crystal	space group	case	functional	remark	result
Rh3PtAl4	P4/mmm	-	HSE06	-	volume 13.4 Å³ per atom
Sc2RuAg2	I4/mmm	-	PBEsol	without LO-TO splitting	highest zone-center phonon 302 cm⁻¹
Ga5P2As2Sb	Imm2	in the unit cell of In5P2As2Sb	HSE06	-	calculated band gap 0.00 eV
InAlPAs	P3m1	-1.5% uniaxial strain along [1-100]	GFN1-xTB (tight binding)	-	volume 23.6 Å³ per atom
GaSi2HS	P3m1	-	LDA	-	formation energy -0.28 eV per atom
Cs3ReO4	I-42m	-	LDA	-	calculated smallest direct gap 1.948 eV
Hf4GaPb	I422	-	r²SCAN+SOC	-	volume 21.2 Å³ per atom
CsNaIn2Si2	P4mm	-	optB86b-vdW	-	volume 30.2 Å³ per atom
La4RuIrAg2	Pm	-	vdW-DF-C09	-	formation energy -0.37 eV per atom
NiAuAgIn2	P3m1	-	HISS	-	volume 19.0 Å³ per atom
Cu2ScAlSe4	I-42m	ε_biax = +1.5% in the (001) plane, all other strains zero	r²SCAN+D3(BJ)+SOC	-	energy relative to the unstrained cell 4.904 meV/atom; mean in-plane stress, positive in tension 2.259 GPa
Ti2WB2	P4/mbm	-	PBEsol+DMFT	-	largest lasting moment of a d shell in the paramagnet 0.065 μB; largest instantaneous moment of a d shell 1.554 μB; mass enhancement of the quasiparticles 1.056